compound, symmetry, case, theory, remark, result, measured
corundum-type V2O3, "R-3c, rhombohedral", 3 GPa, SCAN+rVV10, -, magnetic moment 0.80 μB/atom, -
FeMnSi2, "P4/mmm, tetragonal", -, LDA, doubtful: it includes the strain energy of another functional's geometry, formation energy -0.57 eV/atom, -
IrLaSi, "P213, cubic", 1 GPa, OFR2, -, calculated band gap 0.00 eV, "IrLaSi (IrLaSi (ZrOS) type, P213) at ambient pressure: band gap = 0 eV (a metal, no gap)"
Pt7Co2, "P-31m, trigonal", -, r2SCAN, -, density of states within about 0.2 eV of the Fermi level 0.801 states/eV per atom; spin polarisation near the Fermi level -23.41 %; largest spin moment on one atom 2.203 μB, -
Al3Ru4Ti, "Fmmm, orthorhombic", -, BEEF-vdW, -, calculated band gap 0.00 eV, -
Al2Au3PdZr2, "P3m1, trigonal", -, EAM (force field), -, volume 19.8 Å³/atom, -
Al2Co3Ti3, "R32, rhombohedral", -, LDA, -, density of states within about 0.2 eV of the Fermi level 0.959 states/eV per atom, -
Ge4Si3C, "R3m, rhombohedral", +3% isotropic strain within the (11-20) plane, PET-OMat-S (machine-learned potential), -, volume 20.4 Å³/atom, -
Ti3Te, "Pm-3n, cubic", uniaxial strain ∥ [001]: +2%, r²SCAN+SOC, -, volume 17.6 Å³/atom, -
PbMg2H6, "P-31m, trigonal", -, PBEsol, -, bulk modulus 42 GPa, -
Mg2TiO4, Imma, -0.8% biaxial strain in the (010) plane, PBEsol, -, "energy relative to the unstrained cell 1.342 meV/atom; mean in-plane stress, positive in tension -2.236 GPa", -
CrFCl2, "Immm, orthorhombic", -, rev-vdW-DF2, doubtful, electron effective mass 1.11 m_e, -
Ca2Sr2SiGe, "Imma, orthorhombic", -3% isotropic strain within the (001) plane, HSE06, -, lattice constant a 6.788 Å; lattice constant b 6.787 Å; lattice constant c 15.92 Å; density 3.225 g/cm³; mean distance to the nearest neighbour 3.086 Å; shortest distance from Ge to its first shell of neighbours 3.046 Å, -
He, "Fm-3m, cubic", 4.5 GPa, HSE06+BSE, -, binding energy of the lowest direct exciton 4.811 eV; energy of the lowest bright exciton 17.06 eV; refractive index at 589 nm with excitons 1.208, -
Ni5Co3, "P4/mmm, tetragonal", constrained to the Co3Cu5 lattice, PBEsol+SOC, -, "density of states within about 0.2 eV of the Fermi level 1.078 states/eV per atom; largest spin moment on one atom 1.749 μB; largest orbital moment on one atom, in size 0.085 μB", -
Zn4SSeTe2, "P-4m2, tetragonal", -, PBEsol, -, density 5.372 g/cm³; mean distance to the nearest neighbour 2.469 Å; lattice constant a 4.101 Å; lattice constant c 11.54 Å; mean distance from the Zn site to its 4 nearest neighbours 2.510 Å, -
BiCaF6, "R-3, rhombohedral", -, WC, -, calculated band gap 0.00 eV, -
Ti4FeNi3, P4/mmm, -, SevenNet-0 (machine-learned potential), -, lowest optical phonon at the zone centre (negative if imaginary) 68.07 cm⁻¹, -
Ni3Cu3Co, "Imm2, orthorhombic", -, HSE06, -, calculated band gap 0.00 eV, -
HfLa2SrO6, "R-3, rhombohedral", -, LAK, -, volume 16.1 Å³/atom, -
SO3, P21/c, -, r²SCAN+D4, -, hole mass (harmonic mean over directions) 3.444 m_e; median energy of the optical transitions 11.62 eV, -
Y2P, "P4/nmm, tetragonal", -, SCAN, -, density of states within about 0.2 eV of the Fermi level 0.644 states/eV per atom, -
Ni2Al3, I4/mmm, -, rev-vdW-DF2, -, density of states within about 0.2 eV of the Fermi level 0.271 states/eV per atom, -
YSbO4, "I41/amd, tetragonal", -, r2SCAN, -, hole mass (harmonic mean over directions) 1.800 m_e; shear modulus (Hill average) 49.11 GPa; Young's modulus (Hill average) 131.3 GPa; elastic constant C11 226.2 GPa; elastic constant C12 57.82 GPa, -
Ti3Ru5, P4/mmm, -, PBEsol, -, elastic constant C33 397.1 GPa; elastic constant C44 102.9 GPa; Poisson's ratio (Hill average) 0.309; longitudinal speed of sound in a polycrystal 6.395 km/s; transverse speed of sound in a polycrystal 3.363 km/s; elastic Debye temperature 463.9 K, -
TiMn2S4, "Cm, monoclinic", "(001) in-plane biaxial strain of +1.6%, no out-of-plane cell relaxation", r2SCAN, -, "density of states within about 0.2 eV of the Fermi level 0.232 states/eV per atom; spin polarisation near the Fermi level 79.36 %; largest spin moment on one atom 4.372 μB; energy relative to the unstrained cell 3.837 meV/atom; mean in-plane stress, positive in tension 2.201 GPa", -
Pb2SrBr6, "R-3m, rhombohedral", constrained to the CaPb2Br6 lattice, r²SCAN+rVV10, -, mean distance to the nearest neighbour 3.021 Å; mean distance from the Sr site to its 6 nearest neighbours 3.007 Å, -
SnTlFe6, "P4/mmm, tetragonal", -, r2SCAN, -, density of states within about 0.2 eV of the Fermi level 0.826 states/eV per atom; spin polarisation near the Fermi level -60.00 %; largest spin moment on one atom 2.757 μB, -
TlNO2, "P3121, trigonal", -1.2% isotropic strain within the (0001) plane, SG4, -, "hole mass (harmonic mean over directions) 1.412 m_e; energy relative to the unstrained cell 0.810 meV/atom; mean in-plane stress, positive in tension -0.511 GPa", -
Pb6GeSi5, "P3m1, trigonal", -, HSE06, doubtful: it includes the strain energy of another functional's geometry, formation energy 0.41 eV/atom, -
InAu8, "I4/mmm, tetragonal", uniaxial strain ∥ [110]: -0.75%, optPBE-vdW, doubtful, density of states within about 0.2 eV of the Fermi level 0.329 states/eV per atom, -
YNaRbCsCl6, "F-43m, cubic", -, MACE-MPA-0 (machine-learned potential), -, volume 31.9 Å³/atom, -